DFT results

Formula	Symmetry	experiment	Functional	Remark	Result
rhombohedral VHSe2	R3m	-	HSE06	-	computed E_gap 1.41 eV
hexagonal CeHg3	P6_3/mmc	-	r²SCAN	-	Hg–Hg nearest-neighbor distance 3.15 angstrom; Ce–Hg nearest-neighbor distance 3.23 angstrom
Rb2SrPaS4	P2/m	-	r2SCAN+rVV10	-	Pa–S nearest-neighbor distance 2.72 angstrom; Sr–S nearest-neighbor distance 2.97 angstrom; Rb–S nearest-neighbor distance 3.26 angstrom
triclinic Tl3RhF7	P1	-	r2SCAN+rVV10	-	hole effective mass at 4° from the normal to the ab plane 2.3 m_e; m_h* (13° from b) 2.7 m_e; m_h* (12° from a) 3.7 m_e
rhombohedral SrAg6F8	R-3	-	r²SCAN	-	shear modulus of elasticity 6.6 GPa; E-modulus 19.0 GPa; Poisson's ratio (μ) 0.45; density 6.28 g cm⁻³; bulk modulus 60.7 GPa; universal anisotropy index (5G_V/G_R + K_V/K_R − 6) 12
hexagonal TiCrGaC	P-6m2	-	r²SCAN	-	number of 4p electrons per gallium atom in filled states 2.2; band center ε_4p − E_F of occupied Ga states -2.97 eV; number of 2p electrons per carbon atom in filled states 3.3; band center ε_2p − E_F of occupied C states -4.13 eV
orthorhombic CaIrSn	Pnma	-	r²SCAN	-	wavelength at the reflectance minimum 420 nm; R at the reflectance dip 40 %
triclinic Sc3Hf4Zr2	P-1	-	r²SCAN	-	partial DOS of Sc 3d states at E_F per eV and Sc atom 0.72; partial DOS of Hf 5d states at E_F per eV and Hf atom 0.69; partial DOS of Zr 4d states at E_F per eV and Zr atom 0.71
TaRuB	Pmma	-	r²SCAN	-	partial DOS of Ta 5d states at E_F per eV and Ta atom 0.63; partial DOS of Ru 4d states at E_F per eV and Ru atom 0.75; partial DOS of B 2p states at E_F per eV and B atom 0.11
orthorhombic strontium iodide (SrI2)	Pbca	cohesive energy = 224.2 kcal/mol, density = 4.55 g/cm³, formation enthalpy = -558.1 kJ/mol (298 K)	r2SCAN+rVV10	-	energy above hull (E_hull) 0.0 meV/atom; atomisation energy per atom 3.56 eV per atom; density 4.59 g cm⁻³; ΔE_f with SOC -1.922 eV per atom
orthorhombic Sr2Cu3Zn	Fmmm	-	r²SCAN	-	Drude plasma energy ħΩ_p 4.89 eV; square root of the mean-square Fermi velocity 6.38 ×10⁵ m/s; resistivity–mean free path product (ρλ) 14.4 ×10⁻¹⁶ Ω m²; minimum unscreened plasma frequency 3.93 eV; plasma frequency along the direction where it is highest 5.51 eV; product of bulk resistivity and mean free path (ρ_0λ) along the optimal axis 11.6 ×10⁻¹⁶ Ω m²
WCoRuIr	Pmmm	-	r²SCAN	metallic, and in good metals electrons carry most of the heat	electronic heat conductivity λ_e at 300 K by the Wiedemann–Franz–Lorenz law 75 W/m·K; Pugh ratio (K/G) 1.63; v_l 5.76 km/s; speed of sound (transverse waves) 3.35 km/s; Debye sound velocity v_D 3.71 km/s; θ_D 465 K; minimum lattice contribution to the thermal conductivity 1.2 W/m·K
CuScOSe	P4/nmm	-	r²SCAN	-	heat of formation -2.02 eV per atom
monoclinic La4SiTe2Se	P2/m	-	r2SCAN+rVV10	-	ρλ along the worst axis 34.3 ×10⁻¹⁶ Ω m²
orthorhombic ordered K0.5Li0.5I	Cmcm	-	r2SCAN+rVV10	-	number of 3p electrons per potassium atom in filled states 6.0; occupied K 3p band center relative to the valence band maximum -12.73 eV; number of 5p electrons per iodine atom in filled states 5.7; occupied I 5p band center relative to the valence band maximum -1.07 eV
Ba4BiSbO	I4mm	-	r2SCAN+rVV10	-	number of 5s electrons per antimony atom in filled states 1.8; occupied Sb 5s band center relative to the valence band maximum -7.86 eV; number of 5p electrons per antimony atom in filled states 4.9; occupied Sb 5p band center relative to the valence band maximum -1.05 eV; number of 2p electrons per oxygen atom in filled states 5.3; occupied O 2p band center relative to the valence band maximum -2.91 eV
K2Pd(SCN)4	P21/c	-	HSE06	-	computed E_gap 2.87 eV
monoclinic Rb3GdF6	C2/m	-	r²SCAN	-	Gd–F nearest-neighbor distance 2.22 angstrom; Rb–F nearest-neighbor distance 2.72 angstrom
orthorhombic C5H7Cl2N5O	Pnma	-	HSE06	-	computed smallest direct gap 4.49 eV; computed fundamental gap including spin–orbit effects 4.44 eV
tetragonal Sr2Cu6Ge2P3	I4/mmm	-	r²SCAN	-	unscreened intraband plasma energy 4.04 eV; smallest principal Drude plasma energy ħω_p 2.55 eV; energy of the lowest-lying plasmon 15.52 eV; absorptance averaged over the solar spectrum in the opaque limit 51 %; visible light transmission (VLT) through a 10 nm film 37 %; hyperbolic bandwidth 0.00 eV
monoclinic Cs3Sc2NpSe6	C2/m	-	r2SCAN+rVV10 shifted to the HSE06 gap	-	index of refraction at 589 nm for light polarized perpendicular to the ab-plane 2.44; RI at 589 nm (vibration direction 8° from a) 2.80; 589 nm refractive index along an indicatrix axis inclined at 8° to b 2.97
triclinic C2H9NO6P2	P-1	-	r2SCAN+rVV10 shifted to the HSE06 gap	-	refractive index extrapolated to infinite wavelength 1.60; ε_∞ 2.56; RI at 589 nm 1.61; long-wavelength birefringence 0.037; birefringence value (Δn) at λ = 589 nm 0.037; ν_d 75
rhombohedral Ra4YMn3O12	R-3m	-	r2SCAN+U	-	spontaneous magnetization 0.32 T; electron spin polarisation at ε_F 93 %
tetragonal Y8MgS4	I4/m	-	r2SCAN+rVV10	-	unscreened intraband plasma energy 2.04 eV; energy of the lowest-lying plasmon 13.64 eV; Q_LSP (−ε′/ε″) at 633 nm 0.01; absorptance averaged over the solar spectrum in the opaque limit 51 %; visible light transmission (VLT) through a 10 nm film 41 %; hyperbolic bandwidth 0.00 eV